Simulation summary

Compound	Symmetry	System	Theory	Remark	Result
S<sub>2</sub>SeZr	P2<sub>1</sub>/m, #11	(001) surface, terminated by 2 S over Zr, from the bulk band edges	HSE06 hybrid DFT	-	conduction band minimum below the vacuum level 4.51 eV
beta-Ga<sub>2</sub>O<sub>3</sub>	C2/m, #12	S substituting for O neighboring a Ga vacancy	HSE06 hybrid DFT	S_O–v_Ga(+5) may not be converged; S_O–v_Ga can rearrange into a lower defect	net spin moment at charge +5 0 Bohr magnetons
BeCu<sub>2</sub>Se<sub>4</sub>Si	I-42m, #121	(001) surface, terminated by half a plane of Cu over 2 Se	r2SCAN meta-GGA	-	E<sub>surf</sub> 0.51 J/m2
NaO<sub>3</sub>P	P-1, #2	Sr substituting for Na, lattice site 2i, frac. coords [0.42, 0.74, 0.7]	HSE06 hybrid DFT	-	charge-state transition level (+/-) referenced to the VBM 5.16 eV; charge-state transition level (+/-) under the CBM 2.04 eV
B<sub>2</sub>Mg<sub>2</sub>MnRh<sub>5</sub>	P4/mbm, #127	(001) surface, terminated by Mn (out of Mg<sub>2</sub>MnB<sub>2</sub>) over 5 Rh	r2SCAN meta-GGA	-	work function 4.19 eV
Ag2MgF8	P21/c	(001) surface, ending in F (out of AgF) over F, Ag (out of AgF), F, F, Mg, F, F, AgF, F, F, AgF and F, from the bulk band edges	r2SCAN meta-GGA	-	conduction band minimum below the vacuum level 8.21 eV
B4C	Cm	H on C's site, site 2a at 0.57 0 0.92	r2SCAN with HSE06 band edges	-	charge-state transition level (+/0) referenced to the VBM 0.45 eV; donor ionization energy (+/0) 3.35 eV; acceptor ionization energy (0/-) 1.12 eV; charge-state transition level (0/-) under the CBM 2.68 eV
AsBePSn	I2<sub>1</sub>2<sub>1</sub>2<sub>1</sub>, #24	neutral P vacancy, P-rich limit	r2SCAN meta-GGA	-	defect formation enthalpy ΔH<sub>f</sub> 2.22 eV
Mg5In3	Fmmm	(001) surface, ending in MgIn over 2 Mg	r2SCAN meta-GGA	-	work function 3.60 eV
ilmenite-type O<sub>3</sub>SnZn	-	Al substituting for Zn	HSE06 hybrid DFT	-	charge-state transition level (+/0) referenced to the VBM 3.34 eV; donor ionization energy (+/0) 0.02 eV
AgAsSe<sub>2</sub>	R-3m, #166	(10-14) surface, terminated by AgAsSe<sub>2</sub> over AgAsSe<sub>2</sub>	r2SCAN meta-GGA	-	E<sub>surf</sub> 0.24 J/m2
alpha-BaO<sub>8</sub>P<sub>2</sub>Sn	-	H at an interstitial site, in the growth limit that most favours this defect	r2SCAN with HSE06 band edges	-	defect formation energy of the +1 charge state for E<sub>F</sub> at the valence band edge -2.14 eV; defect formation energy of the 0 charge state for E<sub>F</sub> at the valence band edge 2.75 eV; defect formation energy of the -1 charge state for E<sub>F</sub> at the valence band edge 6.95 eV
Sr<sub>2</sub>V<sub>0.875</sub>Ti<sub>0.125</sub>O<sub>4</sub>	I4/mmm, #139	random alloy	r2SCAN+U	-	avg. NN spacing (V–O) 1.94 Å; avg. NN spacing (Ti–O) 1.96 Å
CaClHO	P6<sub>3</sub>mc, #186	(11-20) surface, terminated by CaClHO over CaClHO	r2SCAN meta-GGA	-	E<sub>surf</sub> 0.57 J/m2
I<sub>8</sub>La<sub>2</sub>Pb	C2/m, #12	-	r2SCAN+rVV10	-	minimum lanthanum–iodine bond distance d<sub>min</sub> 3.18 Å; minimum lead–iodine bond distance d<sub>min</sub> 3.19 Å
Co<sub>3</sub>Ga<sub>2</sub>Mn	P-3m1, #164	(0001) surface, terminated by half a plane of Co over Ga and Co	r2SCAN meta-GGA	-	work function 4.57 eV
rutile O<sub>2</sub>Sn	P4<sub>2</sub>/mnm, #136	N substituting for O neighboring an O vacancy	HSE06 hybrid DFT	shallow levels aren't counted	lowest charge at which the defect is stable 1 e
O<sub>12</sub>PtSr<sub>4</sub>Zr<sub>3</sub>	P-1, #2	(010) surface, terminated by O over O and SrO, from the bulk band edges	HSE06 hybrid DFT	-	conduction band minimum below the vacuum level 3.16 eV
Ag<sub>2</sub>HgS<sub>4</sub>Si	Pmn2<sub>1</sub>, #31	self-trapped hole	r2SCAN meta-GGA	no self-trapped carrier was found	trapping energy E<sub>trap</sub> 0.00 eV
laurionite-type BaHIO	-	(101) surface, terminated by I over H, from the bulk band edges	HSE06 hybrid DFT	-	IP 6.57 eV
chalcopyrite CdGeP<sub>2</sub>	I-42d, #122	interstitial Ge	HSE06 hybrid DFT	further charges may be stable	charge-state transition level (2+/0) referenced to the VBM 0.84 eV; charge-state transition level (2+/0) under the CBM 0.83 eV
InSiTe3	C2/m	I on Te's site, site 4i at 0.25 0 0.26	r2SCAN+rVV10 with HSE06 band edges	further charges may be stable	charge-state transition level (+/0) referenced to the VBM 1.07 eV; donor ionization energy (+/0) 0.03 eV
MgZnS2	P-4m2	S vacancy	r2SCAN with HSE06 band edges	further charges may be stable	FWHM at 300 K of the luminescence from hole capture by a centre of charge 0 0.61 eV
4H-CSi	-	P substituting for C neighboring a Si vacancy	HSE06 hybrid DFT	P_C–v_Si(-1) can rearrange into a lower defect; P_C–v_Si can rearrange into a lower defect	charge-state transition level (-/2-) referenced to the VBM 2.59 eV; charge-state transition level (-/2-) under the CBM 0.55 eV
CdS	P63mc	interstitial Cd	r2SCAN+rVV10 with HSE06 band edges	further charges may be stable	zero-phonon line for hole capture in charge state +1 1.76 eV; relaxation energy for hole capture in charge state +1 0.40 eV; peak emission energy E<sub>em</sub> for hole capture at charge +1 (if radiative) 1.37 eV; FWHM at 300 K of the luminescence from hole capture by a centre of charge +1 0.35 eV
TmNiGa4	Cmcm	(010) surface, ending in Ga over Tm	r2SCAN meta-GGA	-	work function 4.43 eV
V2SiO4	Pnma	-	r2SCAN+U	-	formation energy -2.58 eV per atom
F<sub>12</sub>MnOs<sub>2</sub>	P-1, #2	-	r2SCAN+U+rVV10	-	minimum osmium–fluorine bond distance d<sub>min</sub> 1.84 Å; minimum manganese–fluorine bond distance d<sub>min</sub> 2.09 Å
AgAlCd<sub>2</sub>O<sub>4</sub>	I-42m, #121	F substituting for O	r2SCAN with HSE06 band edges	-	charge-state transition level (+/0) referenced to the VBM 1.34 eV; donor ionization energy (+/0) 0.02 eV
Al<sub>3</sub>InN<sub>4</sub>	Cm, #8	N vacancy, lattice site 2a (0.42 0 0.73), host decomposition products as atomic reservoirs	r2SCAN with HSE06 band edges	further charges may be stable	ΔH<sub>f</sub> (E<sub>F</sub> = E<sub>VBM</sub> + E<sub>g</sub>/2) 1.43 eV
Ge<sub>2</sub>LaNi<sub>2</sub>Zr	P-3m1, #164	(10-11) surface, terminated by half a plane of Zr over Ni	r2SCAN meta-GGA	-	outward relaxation of surface Zr atoms relative to the slab center -0.52 Å
alpha-Ge	-	Si on a lattice site neighboring O at an interstitial site	HSE06 hybrid DFT	-	binding energy (isolated defects minus complex) for p-type limit, E<sub>F</sub> = E<sub>v</sub> 0.94 eV; binding energy (isolated defects minus complex) for E<sub>F</sub> = E<sub>v</sub> + E<sub>g</sub>/2 0.94 eV; binding energy (isolated defects minus complex) for n-type limit, E<sub>F</sub> = E<sub>c</sub> 0.94 eV; binding energy (isolated defects minus complex) for neutral pair from neutral constituents 0.94 eV